| formula | space group | lab value | method | remark | E_f [eV per atom] |
|---|---|---|---|---|---|
| In2Se | C2/m | - | r2SCAN | doubtful: it includes the strain energy of another functional's geometry | -0.33 |
| orthorhombic In3AlP3As | No. 38 | - | PET-OMat-S (machine-learned potential) | - | -0.29 |
| monoclinic Ti2W5 | No. 12 | - | PBEsol | - | -0.05 |
| hexagonal CeFe3B2 | No. 191 | - | SOGGA | - | -0.44 |
| monoclinic SnCd2STe2 | No. 12 | - | PBEsol | - | -0.33 |
| rhombohedral RbCl3 | No. 166 | - | RPA@r2SCAN | doubtful: it includes the strain energy of another functional's geometry | -1.11 |
| tetragonal Cs2ZnGeSe4 | No. 125 | - | LDA | doubtful: it includes the strain energy of another functional's geometry | -0.82 |
| CaGeTe2 | P4/mmm | - | PBEsol | - | -0.82 |
| monoclinic AgCo2Cu2Al5 | No. 12 | - | PBEsol | - | -0.30 |
| rhombohedral Hg7Se5Te2 | No. 160 | - | WC | doubtful: it includes the strain energy of another functional's geometry | -0.20 |
| monoclinic CuHgAlSe3 | No. 8 | - | SG4 | - | -0.42 |
| Al8P5As3 | Pm | - | LDA | doubtful: it includes the strain energy of another functional's geometry | -0.55 |
| KCu3S2 | R-3m | - | HSE06 | doubtful: it includes the strain energy of another functional's geometry | -0.44 |
| Ga4AsTe3 | Cmmm | - | PET-OMAD-S (machine-learned potential) | - | -0.17 |
| tetragonal Hf3Sn2 | No. 127 | - | MS-B86bl | - | -0.39 |
| scheelite-type zirconium silicate | - | ZrSiO4 (phase not stated): formation enthalpy -2023.8 kJ/mol (298 K) | r2SCAN | - | -3.40 |
| tetragonal Cs2MgSnS4 | No. 121 | - | WC | - | -1.17 |
| Hf3O | R32 | - | PBEsol | doubtful | -1.47 |
| AgIn4 | I41/a | - | BEEF-vdW | doubtful: it includes the strain energy of another functional's geometry | 0.08 |
| C6HI2N3O6 | C2 | - | LDA | doubtful: it includes the strain energy of another functional's geometry | -0.18 |
| Al2PSb | Ama2 | - | PBEsol | - | -0.28 |
| tetragonal Ta3Cd2 | No. 139 | - | TM | - | 0.17 |
| monoclinic CAsF5N2OTe2 | No. 14 | - | rVV10 | - | -1.00 |
| cubic KLi3Ta4O12 | No. 204 | - | PBEsol | - | -2.76 |
| YTaN2O | Fmmm | - | LDA | doubtful: it includes the strain energy of another functional's geometry | -2.26 |
| tetragonal PbHg2ZnTe4 | No. 115 | - | PBEsol | - | -0.16 |
| hexagonal LaAgGa | No. 194 | - | PBEsol | - | -0.47 |
| trigonal Pd3In2 | No. 164 | - | MS0 | - | -0.42 |
| monoclinic Na2LaYS4 | No. 10 | - | SevenNet-0 (machine-learned potential) | - | -1.85 |
| monoclinic Pd3Pt3Si8 | No. 10 | - | PBEsol | - | -0.49 |
| orthorhombic Ag2BiSbSe4 | No. 67 | - | HSE06 | doubtful: it includes the strain energy of another functional's geometry | -0.23 |
| hexagonal YSH | No. 187 | - | RPA@r2SCAN | doubtful: it includes the strain energy of another functional's geometry | -1.83 |